α-quartz SiO₂ (space group P3₂21), Cr incorporated on the Si sublattice (Cr_Si), charge 0, spin 1, about C2 symmetry, nucleus: Cr with 4 O at 1.74 Å, part of the defect and with the most spin
functional: r2SCAN on HSE06 geometries
remark: transition-metal guests' couplings missed their lab check; the orbital term is left out, and may be large; in a test radical the isotropic part was over 25% off the all-electron value
⁵³Cr dipolar hyperfine coupling A_dip (A∥ = A_iso + 2A_dip): -0.42 MHz

wurtzite ZnO (space group P63mc), Cr on Zn's site, charge +2, spin 1, about C3v symmetry, nucleus: Cr with 4 O at 1.78 to 1.79 Å, part of the defect and with the most spin
functional: r2SCAN on HSE06 geometries
remark: transition-metal guests' couplings missed their lab check; the orbital term is left out, and may be large; in a test radical the isotropic part was over 25% off the all-electron value
⁵³Cr dipolar hyperfine coupling A_dip (A∥ = A_iso + 2A_dip): -1.40 MHz

4H-SiC (space group P63mc), Cr on Si's site, 4H polytype, charge +1, spin 1/2, on the hexagonal site of Si, about C1 symmetry, nucleus: Cr with 4 C at 1.89 to 1.90 Å, part of the defect and with the most spin
functional: r2SCAN on HSE06 geometries
remark: transition-metal guests' couplings missed their lab check; the orbital term is left out, and may be large; in a test radical the isotropic part was over 25% off the all-electron value
⁵³Cr dipolar hyperfine coupling A_dip (A∥ = A_iso + 2A_dip): 17.7 MHz